When Ir4BiAs3S4 (R3, no. 146) is calculated with mBJ, the hole mass (harmonic mean over directions) is 0.664 m_e.
When RbBrF6 (R-3m) is calculated with PBEsol, the hole mass (harmonic mean over directions) is 4.426 m_e.
When GaAlAg$_2$STe$_3$ (P1) is calculated with OFR2, the hole mass (harmonic mean over directions) is 0.265 m_e and the energy of mixing from Ag2Ga2STe3 and Ag2Al2STe3 in the C2 structure is 0.586 meV/atom.
When ordered GaP$_{0.4}$As$_{0.6}$ (Imm2) is calculated with r²SCAN, the hole mass (harmonic mean over directions) is 0.180 m_e.